Compound & Space group & Functional & Result \\
\hline
IrSi₂ & No. 225 & the Boltzmann equation for a metal (on r2SCAN's electron-phonon coupling, with PBEsol's spin-orbit correction) & conduction-electron mean free path at 300 K calculated with r2SCAN plus any correction for spin-orbit interaction 6.5 nm; ρph(300 K) 18.08 uOhm cm; ρ(300 K) for 8 nm × 8 nm wire (r2SCAN, SOC-corrected where applicable) 28.9 uOhm cm; Drude momentum relaxation time of electrons at 300 K in r2SCAN, with any spin-orbit coupling correction included 6.9 fs; resistivity anisotropy ρ_max/ρ_min (r2SCAN, with any spin-orbit correction) 1.00; ρph(300 K) along the best-conducting direction (r2SCAN, SOC-corrected where applicable) 18.08 uOhm cm \\
Sc₄Sb₃Te & No. 65 & the Boltzmann equation for a metal (on r2SCAN's electron-phonon coupling, with PBEsol's spin-orbit correction) & conduction-electron mean free path at 300 K calculated with r2SCAN plus any correction for spin-orbit interaction 13.2 nm; r2SCAN electron-phonon resistivity at 300 K, SOC-corrected where applicable 20.18 uOhm cm; ρ(300 K) for 8 nm × 8 nm wire (r2SCAN, SOC-corrected where applicable) 36.4 uOhm cm; Drude momentum relaxation time of electrons at 300 K in r2SCAN, with any spin-orbit coupling correction included 20.9 fs; electrical resistivity anisotropy ratio (max/min) 1.03; phonon contribution to the resistivity at T = 300 K along the best-conducting axis 19.85 uOhm cm \\
Sc₅SiTe₅ & No. 12 & the Boltzmann equation for a metal (on r2SCAN's electron-phonon coupling, with PBEsol's spin-orbit correction) & conduction-electron mean free path at 300 K calculated with r2SCAN plus any correction for spin-orbit interaction 10.0 nm; r2SCAN electron-phonon resistivity at 300 K, SOC-corrected where applicable 38.49 uOhm cm; ρ(300 K) for 8 nm × 8 nm wire (r2SCAN, SOC-corrected where applicable) 55.7 uOhm cm; electron mean free time in the Drude model at 300 K 20.3 fs; resistivity anisotropy ρ_max/ρ_min (r2SCAN, with any spin-orbit correction) 1.24; ρph(300 K) along the best-conducting direction (r2SCAN, SOC-corrected where applicable) 34.52 uOhm cm \\
Ta₂VRe₂ & No. 63 & the Boltzmann equation for a metal (on r2SCAN's electron-phonon coupling, with PBEsol's spin-orbit correction) & conduction-electron mean free path at 300 K calculated with r2SCAN plus any correction for spin-orbit interaction 32.7 nm; r2SCAN electron-phonon resistivity at 300 K, SOC-corrected where applicable 5.71 uOhm cm; ρ(300 K) for 8 nm × 8 nm wire (r2SCAN, SOC-corrected where applicable) 20.7 uOhm cm; Drude momentum relaxation time of electrons at 300 K in r2SCAN, with any spin-orbit coupling correction included 42.6 fs; electrical resistivity anisotropy ratio (max/min) 1.83; phonon contribution to the resistivity at T = 300 K along the best-conducting axis 4.82 uOhm cm \\